formula, space group, case, method, result
C6FI2N3O6, C2, -, r²SCAN+D4+SOC, calculated direct band gap 2.171 eV
BeCd5Te6, P3m1, ε_biax = -1.2% in the (11-20) plane, r2SCAN, a 4.494 Å; lattice parameter c 22.25 Å; mass density 5.633 g/cc; average nearest-neighbor distance ⟨dNN⟩ 2.726 Å; shortest bond length from Cd to its first coordination sphere 2.800 Å; maximum first-shell bond length around cadmium 2.817 Å
Ti3WCu3, R3m, -, EAM (force field), stiffness matrix element C44 36.56 GPa; Poisson's ratio from the Hill-averaged bulk and shear moduli 0.361; longitudinal sound velocity vl (polycrystalline) 4.497 km/s; transverse acoustic velocity vT in polycrystalline form 2.097 km/s; ΘD (elastic) 281.1 K
ordered Zr0.75Ti0.25Se2, Imm2, -, r2SCAN, calculated band gap Eg 0.15 eV